First-principles data

tetragonal SnSrF6(102) slab [P42/m], against: CdTe; HSE06, as a correction to r2SCAN+rVV10; ionization potential from the HSE06 hybrid functional 11.06 eV; HSE06 electron affinity 3.63 eV
monoclinic InAu5Cu [P21/m]; DFT (r2SCAN); net magnetization 0.00 μB/atom
monoclinic TaSbO5(010) slab [P21/c]; DFT (r2SCAN); surface energy γ 1.22 J/m²
tetragonal silicon(IV) sulfide [I-42d]; hybrid DFT (HSE06); calculated smallest valence-to-conduction band separation at the same k-point 4.33 eV
Mg2HfB3 [P-3m1], (0001) surface; DFT (r2SCAN); surface energy γ 0.72 J/m²
orthorhombic AuNa3O2 [Ibam]; DD-r2SCANH with spin-orbit coupling; calculated band-gap energy 3.27 eV
cubic SnNiCu2(110) slab [F-43m]; RPBE; hydrogen adsorption energy calculated with the RPBE functional -0.24 eV
tetragonal Al2GaInSb4 [I-42m]; HSE06+D3; calculated band-gap energy 1.33 eV
triclinic W7VAlCa7Sr16O48 [P1]; r2SCANh; calculated band-gap energy 3.67 eV
tetragonal CdBaTe2 [I4/mcm]; hybrid DFT (HSE06); calculated band-gap energy 1.83 eV
TaW2Mo2 [R-3m], (01-15) surface; DFT (r2SCAN); electron work function 4.66 eV
monoclinic Th3Ba2Na3F18 [Cm]; DFT (r2SCAN); electronic part of the relative permittivity at the r²SCAN level 2.79
rhombohedral AuCuO2 [R-3m]; DFT (r2SCAN) (remark: the magnetic order is undecided); maximum atomic magnetic moment μ_max 0.89 μ_B; net magnetization 0.00 T; absolute spin polarisation at the Fermi level 0.00 %; magnetic energy difference ΔE = E_other − EFM (lowest-energy other order) -1 meV per magnetic atom
rock-salt BaTe [Fm-3m], (100) surface, atoms: as cut; band alignment in G0W0 (on r2SCAN's bands); G0W0 ionization potential 5.34 eV; G0W0 electron affinity 2.32 eV; vs observed: BaTe (cubic, Fm-3m): ionisation energy 4.8 eV (298 K, photoelectric threshold), electron affinity 1.43 eV (298 K)
hexagonal PbHf2B3 [P-6m2]; DFT (r2SCAN); average surface energy of the equilibrium crystal shape 0.41 J/m²; percentage area of the main crystallographic form in the equilibrium habit 87 %; flatness of the equilibrium crystal shape 12.53; elongation of the Wulff shape 1; sphericity of the Wulff shape 0.39
cubic Th2Al16Cu12TlNaO48 [F23]; hybrid DFT (HSE06); calculated band-gap energy 2.74 eV